DFT results

We ran DFT-PBE on Ag1 Pd2 Sn1 (F$\bar{4}$3m) and found that its lattice parameter along the a axis is 6.519 Å, its density is 10.54 g/cm^3 and its mean nearest-neighbor separation is 2.823 Å.

When GeSi7 (R3) (+1.6% biaxial strain in the (0001) plane) is calculated with DFT-PBEsol, the lattice parameter along the a axis is 9.545 Å, the c-axis lattice parameter is 5.689 Å, the density is 2.988 g/cm^3, the mean nearest-neighbor separation is 2.358 Å, the shortest center-to-vertex distance in the Si coordination polyhedron is 2.342 Å and the maximum distance from Si to its first-shell neighbors is 2.448 Å.

When ordered W$_{0.5}$Mo$_{0.5}$Zn$_{6}$ (R$\bar{3}$m) is calculated with DFT-PBE, the lattice parameter along the a axis is 5.440 Å, the c-axis lattice parameter is 26.66 Å, the density is 7.759 g/cm^3, the mean nearest-neighbor separation is 2.719 Å, the shortest center-to-vertex distance in the Mo coordination polyhedron is 2.719 Å and the maximum distance from Mo to its first-shell neighbors is 2.720 Å.

We ran DFT-PBEsol on ordered Sn$_{0.5}$Ge$_{0.5}$ (I2$_{1}$2$_{1}$2$_{1}$) and found that its lattice parameter along the a axis is 6.106 Å, its lattice constant b is 6.110 Å, its c-axis lattice parameter is 12.21 Å, its density is 5.581 g/cm^3, its mean nearest-neighbor separation is 2.578 Å and its shortest center-to-vertex distance in the Sn coordination polyhedron is 2.628 Å.